{"compound": "tungsten disilicide (WSi2)", "space_group": "I4/mmm, No. 139", "system": "free-standing [100] NW (diameter 2.04 nm), 78 atoms per unit cell, composition W26Si52, T = 300 K, transport along the wire axis, projected onto atomic spheres", "method": "DFT (r2SCAN)", "remark": "magnetic here, unlike the bulk, perhaps spuriously; functionals differ widely on its moments; its moments gain little, and may vanish with more k-points", "fraction of the ballistic conductance carried by undercoordinated atoms [%]": 63.0}
{"compound": "the reaction NH3* → NH2* + H* on Mo(321) precovered with 2.4 (Cp) per nm²", "system": "1.67 nm² cell", "method": "rev-vdW-DF2", "remark": "the layer has a lower arrangement that the search missed", "nitrogen-hydrogen distance in the activated complex (bond being broken) [Å]": 1.32, "imaginary frequency of the transition state (magnitude, rigid slab) [cm-1]": 1279, "q_Bader(ads) at the TS [e]": -0.32, "ΔE_ZPE‡ for the forward reaction [eV]": -0.19}
{"compound": "amorphous In-Ga-Zn oxide (In:Ga:Zn = 2:1:2)", "system": "O atom (neighbours Ga at 1.86 Å (which has 4 O), Zn at 2.00 Å (4 O), In at 2.19 Å (5 O), In at 2.57 Å (4 O); 2.23 Å from the defect) at an O vacancy (charge 0; the missing O was bonded to 2 In and 1 Ga; nearest metals In at 1.5 Å, In at 2.0 Å, Ga at 2.1 Å, Ga at 3.2 Å and Zn at 3.4 Å)", "method": "LAK on r2SCAN geometries", "remark": "such values missed their lab check; a learned potential made the glass; the sign means little, as η is near 1", "C_Q (e²qQ/h) of ¹⁷O [MHz]": 3.22, "asymmetry ηQ of the quadrupole coupling tensor": 0.91}
{"compound": "Fe_6 cluster on an h-BN monolayer", "system": "adsorption only, no surface reaction", "method": "DFT (PBEsol)", "remark": "the same calculation in r2SCAN+rVV10 missed its lab check", "E_upright/heaped − E_flat [eV]": -1.82}
{"compound": "amorphous HfO2 surface model (OH coverage = 6.7 nm⁻²)", "system": "band of the antisymmetric Hf-O stretch of O bonded to two Hf (mixed with the antisymmetric Hf-O stretch of OH bonded to two Hf; one mode per cell) at the reacting site after the step O-H* + O-HfCl3* → (O)2HfCl2* + HCl (earlier: HfCl4 binds at O-H and loses Cl as HCl), 1.2 nm² supercell", "method": "r2SCAN+rVV10", "remark": "not checked against measurements; one small patch, and a learned potential made the glass; the product may have lower forms", "infrared intensity per cell for polarization perpendicular to the surface [km/mol]": 23}
{"compound": "(0001) surface of ruthenium with every fcc hollow occupied by one hydrogen atom", "system": "C atom (in a molecule with no bond to the surface; bonded to 3 H and C; one of 3 alike) of intact adsorbed AlEt3, surface coverage 0.99 nm⁻²", "method": "r2SCAN ΔSCF on r2SCAN+rVV10 geometries", "remark": "not checked against measurements", "core-level C 1s binding-energy shift (relative to C bonded to 3 H and C in gaseous AlEt3, after adding the adsorbate-free surface's work function) [eV]": -1.58, "initial-state part of the C 1s shift (relative to C bonded to 3 H and C in gaseous AlEt3, after adding the adsorbate-free surface's work function) [eV]": 0.01, "final-state (screening) part of the C 1s shift (relative to C bonded to 3 H and C in gaseous AlEt3, after adding the adsorbate-free surface's work function) [eV]": -1.59}
{"compound": "dissociation of Ir(acac)3* into Ir(acac)2* and acac* on Ir(111) with 11.2 preadsorbed Al atoms per nm²", "system": "1.61 nm² cell, acac: acetylacetonate", "method": "RPBE//rev-vdW-DF2", "remark": "the surface itself rearranges; the layer rearranges into a higher form than its reference, and a lower one may exist; the search may have missed a lower arrangement of the layer; DFT didn't follow the whole path", "saddle-point energy with respect to the gaseous reactant [eV]": 0.80}
{"compound": "Pd2Al3", "space_group": "P-3m1", "system": "free-standing 0.49 nm diameter [2-1-10] nanowire, 5 atoms per repeat, as Al3Pd2", "method": "DFT (r2SCAN)", "remark": "this method missed its lab check on elements' work functions; partly reconstructed from the ideal cut", "workfunction ϕ [eV]": 3.96}